Simulation summary

At the r2SCAN meta-GGA level, ZrSnS₄ (space group Cmmm, #65) shows a mass per unit volume of 4.027 g/cm³, an average nearest-neighbor distance of 2.520 Å, a unit cell dimension a of 8.572 Å, a b of 8.680 Å, a cell length c of 3.749 Å and an average of the 3 shortest interatomic distances from the S site of 2.556 Å.